Simulation summary

Task: estimate the r2SCAN result for the substitutional Si-Cl pair (both on Mo sites) in molybdenum (space group Im-3m) (108-site supercell, 3.58 Å apart, on lattice sites 3.15 Å apart, sharing no host neighbours).
Answer: nearest Cl–Mo separation 2.51 Å and off-center displacement of Cl 0.41 Å

Task: estimate the DD-r2SCAN result for S replacing O (S_{O}) in ordered Hf0.5Zr0.5O2 (space group Pc) (on the O site with 2 Hf + 1 Zr neighbours at a mean 2.11 Å, net spin 0 μB at charge +2 and 1 μB at charge +1, in a metastable form at charge +1) (remark: a lower electronic state was found; one charge is never the lowest (negative U); the carrier changes its orbital on the way; one vibration describes it poorly; such barriers missed their lab check, and real ones can be far lower).
Answer: ΔEb for e⁻ capture (Marcus), initial charge state +2 0.07 eV

Q: What does r2SCAN give for an O atom (bonded to 4 In; 3.09 Å from the defect) at an O vacancy holding two H (charge +2; as one H on metal and a hydroxyl; the missing O was bonded to 3 In; nearest metals In at 2.0 Å, In at 2.3 Å, In at 2.7 Å, Zn at 2.8 Å and In at 3.5 Å) in amorphous In-Zn oxide (In:Zn = 5:1) (remark: such values missed their lab check; a learned potential made the glass)?
A: The ¹⁷O quadrupolar coupling constant C_Q is -1.87 MHz and the quadrupolar asymmetry parameter ηQ is 0.82.

Q: What does harmonic transition-state theory on rev-vdW-DF2 give for the reaction Rh(hfac)(CO)2* → Rh(CF3C(O)CC(CF3)O)(CO)2* + H* on Rh(111) precovered with 7.6 O per nm² (1.57 nm² cell, hfac: hexafluoroacetylacetonate) (remark: this method missed its lab check on clean surfaces' barriers; the layer rearranges into a higher form than its reference, and a lower one may exist; the layer has a lower arrangement that the search missed; the barrier may be too high, as the path starts above the reactants' lowest state; the surface itself rearranges; the search may have missed a lower arrangement of the layer; may be too fast, as any rise to the separated fragments isn't counted)?
A: The log10 of the forward rate constant in s⁻¹ at 200 °C is -12.8, the log10 of the forward rate constant in s⁻¹ at 300 °C is -8.4 and the log10 of the forward rate constant in s⁻¹ at 400 °C is -5.3.

Task: estimate the r2SCAN-D4/SMD//B3LYP-D4 result for Si–O bond scission by water in the low-k SiOCH cluster model Si(CH3)(OH)2–OSiH3 under aqueous conditions (no further explicit waters, etchant at 1 mol/L, associative path) (remark: this method missed its lab check; the change with temperature is unreliable).
Answer: log10(k_Eyring/s⁻¹) per bond at 80 °C in pure water -9.3 and log10(k_Eyring/s⁻¹) per bond at 160 °C in pure water -6.1

Q: What does BEEF-vdW on rev-vdW-DF2 geometries give for an ordered monolayer of the carboxylic acid C13H10O2 (R-COOH → RCOO* + ½ H2, R = biphenyl-4-yl) on unmodified aluminum (111) (3.63 molecules per nm², 1 per cell) (remark: not checked against measurements)?
A: The work function of the bare surface is 4.29 eV.

Q: What does HSE06 give for a Mo-site Nb next to a S-site P in an unsupported 2H-MoS2 monolayer (remark: may be a broken-symmetry spin state; such sites, shapes and spins missed their lab check)?
A: The total spin magnetisation (q = +1) is 1 Bohr magnetons and the total spin magnetisation (q = 0) is 0.0 Bohr magnetons.

Task: estimate the result of a mean-field microkinetic model on r2SCAN+rVV10//rev-vdW-DF2 (worse than guessing on published processes) for TiF4-then-SiH3CH3 thermal ALD of TiSi2 on Si/Ti-terminated C54 TiSi2(131) (a < b < c) (doses: 10 Pa for 2 s then 100 Pa for 10 s, with 5 s purges) (remark: this model missed its lab check; some by-products' volatility is assumed; saturation is unsure, as dense layers rebuild the surface; no growth of TiSi2, with solid C favoured; that may be false, as this functional puts deposition too far uphill).
Answer: net Si GPC at 100 °C 0.00 atoms/nm², net Ti GPC at 100 °C 0.00 atoms/nm², net Si GPC at 200 °C 0.00 atoms/nm², net Ti GPC at 200 °C 0.00 atoms/nm², net Si GPC at 300 °C 0.00 atoms/nm² and net Ti GPC at 300 °C 0.00 atoms/nm²

Q: What does DD-r2SCAN + one-dimensional multiphonon theory with HSE06 coupling give for P on Si's site next to a vacancy of Si in zinc-blende SiGe (space group F-43m) (an ordered alloy, net spin 2 μB at charge -1 and 1 μB at charge -2) (remark: the same atoms are lower as another defect; the spin is unsure; from an extrapolated curve; other routes probably dominate; such values missed their lab check badly, and real capture can be far faster)?
A: The direct multiphonon hole capture cross-section at 300 K, charge state -2 is 1.7e-23 cm².

Task: estimate the r2SCAN+rVV10 with HSE06 band edges result for Pd replacing Cd (Pd_{Cd}) in zinc-blende cadmium(II) telluride (space group F-43m).
Answer: zero-phonon line for hole capture in charge state -1 0.88 eV, reorganisation energy λ for hole capture by a centre of charge -1 0.16 eV, avg. phonon energy (h⁺ capture at q = -1) 12 meV, lower limit on the Huang–Rhys factor for hole capture by a center of charge -1 13.4, classical hole capture barrier (q = -1) 0.78 eV and spectral width of the emission at T = 300 K (h⁺ capture, initial q = -1) 0.22 eV

Q: What does DD-PBE0 on HSE06 geometries give for a defect pair of the O self-interstitial and Hf replacing La (O_{i}–Hf_{La}) in A-type lanthanum sesquioxide (charge +2, spin 1/2, about C1 symmetry, nucleus: La with 7 O at 2.32 to 2.73 Å, 2.65 Å from the atom with the most spin) (remark: the isotropic part lacks core polarization)?
A: The isotropic hyperfine constant a_iso of ¹³⁹La is 10.3 MHz and the anisotropic HF constant b of ¹³⁹La (defined by A∥ = a + 2b) is 18.8 MHz.

Q: What does RPBE on r2SCAN geometries give for Os diffusing by the vacancy mechanism in tantalum(III) nitride (space group P-6m2) (on N's site, paired with a vacancy of N, rich limits set by the pure elements or spontaneous vacancies, ignoring other compounds) (remark: the same calculation in r2SCAN missed its lab check; may not be converged with the cell's size; diffusion in real samples may be far faster)?
A: The Q with thermal equilibrium vacancies (Ta-rich limit) is 3.59 eV and the Q with thermal equilibrium vacancies (N-rich limit) is 5.48 eV.

Q: What does rev-vdW-DF2 give for the surface reaction SiCl2F_ads → SiClF_ads + Cl_ads on Ti5Si3(0001), Si/Ti termination (remark: the program warned about an electronic state)?
A: The dTS(Si-Cl), breaking bond is 2.86 Å, the absolute value of the transition-state imaginary frequency, frozen slab is 21 1/cm, the net QTAIM charge on the adsorbate in the transition state is -1.02 e and the change in forward activation energy on including zero-point energy is -0.02 eV.

Q: What does r2SCAN give for HfO2 (polar orthorhombic Pca2₁) doped with In on 6.25% of the cation sublattice and charge-balanced by vacancies on 1.56% of O sites ((111) film at 0% biaxial strain, one quasi-random Hf30In2O63 cell, uniform polarization reversal with the polar and spacer layers swapping roles) (remark: not checked against measurements; another path to the same state is lower)?
A: The polarisation switching barrier is 69.5 meV per formula unit.

Task: estimate the RPBE//r2SCAN+rVV10 result for the reaction Y* + 3 F* + Ga(NMe2)3(g) → Y vacancy + YF2(NMe2)(g) + GaF(NMe2)2(g) at a top Y atom (originally bonded to 3 O and 3 F) on fluorinated (111) facet of bixbyite Y2O3 carrying 3.1 F per square nanometre (1.94 nm² cell) (remark: r2SCAN+rVV10 missed its lab check on which materials etch).
Answer: total reaction energy per atom removed 6.58 eV

Task: estimate the rev-vdW-DF2 result for an adlayer of dmap on Al-terminated NiAl(100) (1.49 nm² cell, dmap: 1-dimethylamino-2-propoxide) (remark: a forced packing, past saturation).
Answer: eΦ at an adsorbate coverage of 5.4 per nm² 2.75 eV, Δq_Bader per adsorbate (mean, negative for electron gain) at 5.4 nm⁻² -0.92 e, eΦ at an adsorbate coverage of 6.0 per nm² 3.04 eV and Δq_Bader per adsorbate (mean, negative for electron gain) at 6.0 nm⁻² -0.89 e

Task: estimate the HSE06-D3//r2SCAN+rVV10 result for aniline adsorbed on GaAs(100)-(2×2), ending in As-S pairs (coverage 0.78 per nm², intact) (remark: not checked against measurements).
Answer: adsorption energy, defined as E(adsorbate/surface) − E(surface) − E(free adsorbate) -0.82 eV

Task: estimate the HSE06 on r2SCAN geometries result for an O atom (neighbours Ga at 1.85 Å (which has 4 O), Ga at 1.87 Å (4 O), Zn at 1.89 Å (4 O); 3.71 Å from the defect) at an O vacancy (charge 0; the missing O was bonded to 2 Ga and 1 Zn; nearest metals Zn at 1.5 Å, Ga at 1.8 Å, Ga at 2.1 Å, Zn at 3.1 Å and Zn at 3.3 Å) in amorphous oxide with a metal composition of In:Ga:Zn = 1:1:2 (remark: such values missed their lab check; a learned potential made the glass; includes a lasting rearrangement of the glass).
Answer: ¹⁷O quadrupolar coupling constant C_Q 4.45 MHz and quadrupolar asymmetry parameter ηQ 0.45

Task: estimate the optB88-vdW//rev-vdW-DF2 result for Ir(acac)(CO)2* → Ir(acac)(CO)* + CO* on Ir(111)/NH (5.6 NH per nm²) (1.61 nm² cell, acac: acetylacetonate) (remark: the same calculation in rev-vdW-DF2 missed its lab check on clean surfaces' barriers; the layer has a lower arrangement that the search missed; the search may have missed a lower arrangement of the layer).
Answer: forward barrier Ea,fwd, referenced to the adsorbed reactant 0.74 eV, energy of the activated complex relative to the reactant in the gas phase -1.72 eV and change in apparent activation energy relative to the clean surface, both measured from the gas phase 0.83 eV

Q: What does PBEsol ΔSCF on HSE06 geometries give for an Al atom (bonded to 5 O at 1.74 to 2.03 Å; 3.1 Å from the defect's centre; 0.9 Å into the amorphous Al2O3 from the interface) at an O vacancy with added H (charge +1; 0.5 Å into the amorphous HfO2 from the interface) in a stack of amorphous HfO2/amorphous Al2O3 heterostructure (remark: atoms' shifts narrowly missed their lab check; one small model of the interface; includes a wider rearrangement of the stack; atoms move off their sites; the frozen core made Al's shifts 12% off in test molecules)?
A: The Al 2p BE shift (reference: mean peak position inside the amorphous Al2O3, defect absent) is -0.26 eV, the initial-state contribution to the Al 2p core-level shift relative to the mean line position inside defect-free amorphous Al2O3 is -0.04 eV and the core-hole screening part of the aluminum 2p XPS peak shift from the mean position inside the defect-free amorphous Al2O3 layer is -0.22 eV.

Task: estimate the rev-vdW-DF2 result for Nb(CH3)3Cl2 on NbSi2(10-12) with Si termination and an Nb precoverage of 16.9 per nm² (1.53 nm² cell) (remark: this method missed its lab check on clean surfaces; the surface itself rearranges; the layer rearranges into a lower form than its reference; an adsorbed state may be short-lived; it may split as it lands; the layer is metastable).
Answer: energy of adsorption (negative = exothermic) -4.94 eV and ΔΔE_ads vs. clean surface (positive = weaker binding) -3.22 eV

Q: What does RPBE on rescaled r2SCAN geometries give for B trapped at a vacancy of Nb in NbAl3 (space group I4/mmm) (B next to 4 Al and 1 Nb, including the vacancy's formation, B taken from α-rhombohedral B, removed Nb referred to the pure element) (remark: not checked against measurements; a site further from the vacancy may bind it more)?
A: The solution energy E_sol excluding zero-point energy is 4.15 eV.

Task: estimate the harmonic transition-state theory on rev-vdW-DF2 result for hydrogen transfer to the surface (SiH2Cl2* → SiHCl2* + H*) on Si-terminated TaSi2(10-12) with an initial Si adatom density of 11.8 nm⁻² (1.53 nm² cell) (remark: this method missed its lab check on clean surfaces' barriers).
Answer: log10 of the forward rate constant in s⁻¹ at 200 °C 5.2, log10 of the forward rate constant in s⁻¹ at 300 °C 6.4, log10 of the forward rate constant in s⁻¹ at 400 °C 7.3, log10(k_rev/s⁻¹) at 300 °C, per site at unit coverages -2.2 and common logarithm of the reaction probability per molecule striking the surface from the gas at 300 °C -5.5

Task: estimate the r2SCAN+rVV10 result for the reaction Zn-O + NH3 → Zn-NH2 + H-O of one molecule with one Zn-O bond in vitreous InGaZnO4 (at one 1.95 Å bond picked for a low transition state and for a low product, with the attacked Zn bonded to 4 O, and the leaving O to 2 Zn, 1 Ga and 1 In at angles of 90°, 104° and 157° to the bond) (remark: barely checked against measurements; a learned potential made the glass; other bonds change too; probably about 0.2 eV too low, to judge by coupled cluster on molecules; the search is unsure in glasses with a metal; the attacked bond doesn't fully break; a higher saddle may lie on the way).
Answer: E(TS) − E(free molecule) − E(empty glass) -0.03 eV

Task: estimate the PBEsol result for Rh_4 cluster on the clean m-WO3(001) surface (unreacted with the surface) (remark: the same calculation in r2SCAN+rVV10 missed its lab check).
Answer: heaped or upright form energy, taken relative to the flat-lying form 0.20 eV

Task: estimate the transition-state theory on ωB97M-V//r2SCAN+rVV10 with a CCSD(T) cluster correction result for the etch step (*O)2SiF2 + HF(g) + NH3(g) → (*O)SiF3 + *OH + NH3(g) (HF breaking the Si-O back bond, with NH3 as the proton's relay; once the site has reacted with 1 HF) on amorphous SiO2 with a surface OH concentration of 4.1 × 10¹⁴ cm⁻² (at a site where one Si atom starts bonded to F at 1.57, F at 1.57, O at 1.61, O at 1.61 Å, 1.45 nm² cell) (remark: r2SCAN+rVV10 missed its lab check on barriers; one patch of a glass that a learned potential made; one site of one small amorphous model; the products lie above the transition state; the surface is metastable, as it has a lower form).
Answer: log10 of the rate constant (s⁻¹) from the adsorbed state at 25 °C 3.1, log10 of the rate constant (s⁻¹) from the adsorbed state at 250 °C 7.3 and log10 of the rate constant (s⁻¹) from the adsorbed state at 600 °C 9.6

Task: estimate the ωB97M-V//ωB97X-D3(BJ) result for the reactant complex of the gas-phase silylation CuI + SiH2Cl2 → Cu(SiHCl2) + HI (singlet) (remark: not checked against measurements).
Answer: relative enthalpy at 298 K (vs. separated reactants) -71.8 kJ mol⁻¹

Task: estimate the r2SCAN result for perfect face-centred cubic Cu (pulled normal to (114) at 0 K with the lateral lattice held and no shear, in its smallest cell, which allows no slip) (remark: not checked against measurements).
Answer: ideal tensile strength (ITS, max. normal stress) 23.9 GPa

Task: estimate the optB88-vdW on rev-vdW-DF2 geometries result for an ordered monolayer of the amine C12H27N (R-NH2 → RNH2*, R = dodecyl) on uncovered (110) surface of GeO2 with the rutile structure (remark: this kind of calculation missed its lab check; sensitive to the slab's thickness; at one density or more, not every molecule is bonded to the surface).
Answer: molecular areal density of lowest energy per molecule (candidates 2.8, 3.74 and 4.2) 2.80 molecules/nm²

Task: estimate the HSE06 at r2SCAN's lattice result for a defect pair of Li replacing Ga and B replacing Ga (Li_{Ga}–B_{Ga}) in wurtzite gallium mononitride (charge -1, C1 symmetry, local vibrational mode: the 3rd highest of 9, mostly of atoms other than the defect's B and Li, in a phonon gap) (remark: its lab check passed, but had no case like this).
Answer: harmonic wavenumber ν̃ 500 1/cm

Task: estimate the r2SCAN+rVV10 result for a shorted capacitor of wurtzite Ga0.67Sc0.33N (0001) between Zr-ended ZrB2(0001) electrodes (8 cation planes thick, ordered alloy with zigzag chains of the rarer cation, AlB2-type ZrB2 strained to fit the film, single domain, planes counted from the interface that the polarization points away from) (remark: not checked against measurements; an interface reacted).
Answer: DOS at the Fermi level in cation layer 1 0.089 per eV per cation, DOS at the Fermi level in cation layer 2 0.0078 per eV per cation, DOS at the Fermi level in cation layer 3 0.0020 per eV per cation, DOS at the Fermi level in cation layer 4 0.00053 per eV per cation, DOS at the Fermi level in cation layer 5 0.0017 per eV per cation and DOS at the Fermi level in cation layer 6 0.013 per eV per cation

Task: estimate the r2SCAN-D4//ωB97X-D3(BJ) result for the gas-phase dissociative electron attachment e⁻ + Y(NH2)(OiPr)2 → Y(OiPr)2⁻ + NH2 (remark: not checked against measurements).
Answer: thermodynamic energy threshold E_thr at 0 K 3.17 eV